[HSE06 on r²SCAN geometries] Ge (space group Fd-3m), in tension along [211], other stresses relaxed (remark: the same calculation in r2SCAN missed its lab check): ideal tensile strength estimated at the r2SCAN peak strain = 15.3 GPa
[HISS] diamond cubic Si (space group Fd-3m), interstitial Tc, net spin 0 μB at charge +1 and 1 μB at charge 0 (remark: this method missed its lab check): (+/0) thermodynamic transition level above the valence band edge = 0.81 eV, (+/0) thermodynamic transition level below the conduction band edge = 0.61 eV
[ωB97X-D3(BJ)] gas-phase reaction MoO2Cl2 + C6H5OH → MoO(OC6H5)(OH)Cl2, second reactant: a molecular model of a phenolic hydroxyl; surface modeled: an oxidised carbon mask, or a resist: Hirshfeld stockholder charge of the first reactant's molybdenum atom = 0.89 e, H–O bond length (reacting bond, second reactant) = 0.96 Å, Mayer's bond order for the reacting hydrogen-oxygen bond in the second-listed reactant = 0.96
[rev-vdW-DF2] clean tantalum (110) surface, ordered monolayer of the carboxylic acid C19H38O2 (R-COOH → RCOO* + ½ H2, R = octadecyl), grafting density 4.35 molecules/nm², 1 per simulation cell (remark: this kind of calculation missed its lab check; such tilts were far too large; a carboxylate has bent over, and binds through its carbon too): tail-group tilt (from surface normal) = 37 °
[B3LYP-D4/C-PCM with no outer waters] aqueous [Co(C2H8N2)2(H2O)2]²⁺ ion, octahedral, quartet, ligand bound by 4 amine N; ligand, in any protonation state: ethylenediamine: O–H bond length of the H with the most positive partial charge = 0.970 Å, ZPE correction = 731.1 kJ mol⁻¹, coordination number of Co = 6
[PBEsol] Si on the Ni site at the coincidence interface between NiAl(110) and O-terminated α-quartz SiO2(0001), one impurity atom per 1.74 nm², near-coincidence match of 15:8 surface cells, in-plane rotation 30°, misfit accommodated by straining SiO2 2.9% and 0.8% (remark: not checked against measurements; an idealized interface, with no sites tried inside the SiO2; the partner has distorted): solute binding energy at the most stable site relative to a substitutional site in bulk NiAl, negative if bound = -3.12 eV
[RPBE ΔSCF on r²SCAN+rVV10 geometries] bare Rh(111) surface, C atom (bonded to 3 H and O) of intact adsorbed SiMe3(OMe), adsorbed at an areal density of 1.01/nm² (remark: its lab check passed, but had no case like this): C 1s binding energy (referenced to the Fermi level, calibrated to one measured line) = 285.89 eV
[r²SCAN ΔSCF on r²SCAN+rVV10 geometries] NiSi(010) (clean surface, Pnma indexing, b = shortest axis), surface Ni atom (bonded to 5 Si, and to Cr of the adsorbate; 0.1 Å above the adsorbate-free surface's top heavy atom) beside reacted Cr(CO)6 (split into C5CrO5 (on Ni and Si) and CO (on Ni)), adsorbed at an areal density of 0.89/nm² (remark: its lab check passed, but had no case like this; the thin slab distorts; the surface is metastable, as it has a lower form; its calibration, in a metal, may not carry over; other products may be lower): Ni 2p3/2 binding energy (referenced to the Fermi level, calibrated to one measured line) = 852.98 eV
[optB88-vdW//rev-vdW-DF2] SiCl3N(CH3)2 adsorbed on Si-terminated ZrSi2(021) (axes c < a < b) (remark: the same calculation in rev-vdW-DF2 missed its lab check on binding energies): ΔG of adsorption at 200 °C and a pressure of 10 Pa, harmonic adsorbate model = 0.54 eV, ΔG of adsorption at 300 °C and a pressure of 10 Pa, harmonic adsorbate model = 0.81 eV, ΔG of adsorption at 400 °C and a pressure of 10 Pa, harmonic adsorbate model = 1.07 eV
[ωB97M-V//PBE0-D3(BJ)] gas-phase reaction InI → In + I (remark: not checked against measurements; spin-orbit coupling is treated only roughly): bond dissociation enthalpy at 298 K = 295.6 kJ mol⁻¹, ΔG_r at 298 K and 1 bar = 270 kJ mol⁻¹, ΔG_r at 500 K and 1 bar = 252 kJ mol⁻¹, ΔG_r at 700 K and 1 bar = 233 kJ mol⁻¹
[HSE06-D3(BJ)//r²SCAN+rVV10] bulk Cu2O (space group Pn-3m), etch reaction 1/2 Cu2O(s) + Hacac(g) → Cu(acac)(g) + 0.5 H2O(g) (remark: only r2SCAN+rVV10 has a lab check's verdict): overall reaction energy per removed atom = 1.90 eV
[r2SCAN] vacant O site near the boundary between non-crystalline HfO2 and non-crystalline In2O3, 5.4 Å into the amorphous HfO2 from interface 1, total charge +2, reaction: H in the O vacancy + H on a nearby anion → the vacancy + H2 (remark: one path at one site in one model; may include a change elsewhere in the stack; only H's modes are counted, with one too many at the saddle; not checked against measurements): zero-point vibrational energy (ZPVE) correction to the forward barrier height, with H = -0.047 eV, ZPE correction to the forward barrier (D) = -0.033 eV, zero-point vibrational energy correction to the reverse activation barrier, ordinary hydrogen (¹H) = 0.050 eV, zero-point energy correction to the reverse barrier for deuterium = 0.036 eV, ZPE correction to ΔE_rxn with ordinary hydrogen (protium) = -0.097 eV, reaction ZPE change, products minus reactants, with D = -0.069 eV
[rev-vdW-DF2] HF adsorbed on the silicon-terminated (021) face of the C49 polymorph of TiSi2 (a axis shortest, b axis longest): F–H bond length in the adsorbate = 0.96 Å
[rev-vdW-DF2] one Si-for-Al substitution 5.4 Å deep in Al3Ti(110) with Al termination (remark: this method missed its lab check on pure metals): E_sub (Si replacing Al, solid Si and Al as references) = -0.20 eV
[rev-vdW-DF2] the reaction SiH4* → SiH3* + H* on Cu(111) (remark: not checked against measurements): reaction energy with each species adsorbed separately = -0.46 eV
[r²SCAN with semicore states] a-InGaZnO4 obtained at a quenching rate of 3 K ps⁻¹, Zn atom (bonded to 4 O at 1.95 to 2.06 Å), pristine structure from quench run 7 (remark: such values missed their lab check; a learned potential made the glass): ⁶⁷Zn NQCC (C_Q) = 29.4 MHz
[CCSD(T)//ωB97X-D3(BJ)] dissociative attachment (e + VO → V + O⁻, gas phase) (remark: not checked against measurements; some of this molecule's thresholds have a large triples correction; a ground state's spin is unsure): thermochemical threshold E_th(0 K) = 5.10 eV
[r²SCAN+rVV10] H-passivated Si(001)-(2×1) with one Ge atom immediately below the reaction site, reaction GeH4(g) + H* → GeH3* + H2(g) (exchange with a surface group; the molecule's Ge atom gives one of its own H atoms to the leaving group, and takes the surface's) at a surface Si atom, periodic surface cell, 2.36 nm² (remark: not checked against measurements; a lower path may exist): barrier height referenced to the adsorbed state = 2.08 eV, TS energy vs. separated reactants = 1.89 eV, backward barrier from the adsorbed products = 2.22 eV, energetic span δE, max(E_j − E_i) with state j after state i, desorption included = 2.08 eV
[r2SCAN] amorphous mixed oxide of indium, gallium and zinc in the atomic proportions 2:1:2, O atom (bonded to 3 In and 1 Zn; 2.74 Å from the defect) at an O vacancy (charge 0; the missing O was bonded to 2 In and 2 Zn; nearest metals Zn at 1.6 Å, Zn at 1.7 Å, In at 1.9 Å, In at 2.6 Å and Ga at 3.4 Å) (remark: such values missed their lab check; a learned potential made the glass): ¹⁷O quadrupole coupling C_Q (eQV_zz/h) = -1.79 MHz, EFG asymmetry parameter η = 0.35
[r²SCAN+rVV10//rev-vdW-DF2] the reaction Ir(acac)3* → Ir(CH3C(O)CC(CH3)O)(acac)2* + H* on Ir(111) precovered with 15.5 Si per nm², 1.61 nm² cell, acac: acetylacetonate (remark: the same calculation in rev-vdW-DF2 missed its lab check on clean surfaces' barriers; it binds differently on the clean surface; the clean surface's cell may differ in width): ΔΔE_TS (covered − clean, each vs. gas phase) = 1.85 eV
[CCSD(T)//ωB97X-D3(BJ)] appearance of F⁺ from gaseous CF3OH under electron impact (co-products: CF2OH + 2 e⁻), parent molecule: trifluoromethanol: thermochemical threshold E_th(0 K) = 22.79 eV
[ωB97X-D3(BJ)] gaseous GaF(NH2)⁻, singlet, anion of: amidofluorogallium: internuclear separation R(Ga–F) = 1.891 Å, internuclear separation R(Ga–N) = 1.933 Å, F–Ga–N angle = 94 °
[r²SCAN-D4/SMD//B3LYP-D4] Si–Si bond oxidation by H2O2 in the presence of NH3 in water (SiH(SiH3)2-SiH3 cluster model of Si), 3 more explicit waters, c(etchant) = 1 mol/L, etchant preassembled, oxidation in multiple steps (remark: this method missed its lab check): Gibbs energy change ΔG for forming the prereaction complex from the separated reactants at 25 °C = 29.1 kJ mol⁻¹, Gibbs free energy of the first transition state (Si-O bond formation) relative to the separated reactants at 25 °C = 51.4 kJ mol⁻¹, ΔG(INT) vs. separated reactants (bond intact, 25 °C) = 39.7 kJ mol⁻¹, Gibbs energy at 25 °C of the second activated complex (formation of Si–O, scission of Si–Si and O–O, transfer of hydrogen) taking the separated reactants as zero = 43.3 kJ mol⁻¹, ΔG of the product complex vs. separated reactants (25 °C) = -448.1 kJ mol⁻¹
[scalar-relativistic ωB97M-V] an isolated pair of neutral Be and Ti atoms, lowest electronic state found, head-on collision, by centre-of-mass energy (remark: not checked against measurements): minimum approach distance at an energy of 1 eV = 1.851 Å, minimum approach distance at an energy of 3 eV = 1.548 Å, minimum approach distance at an energy of 10 eV = 1.151 Å, minimum approach distance at an energy of 30 eV = 0.914 Å, minimum approach distance at an energy of 100 eV = 0.678 Å, minimum approach distance at an energy of 300 eV = 0.4599 Å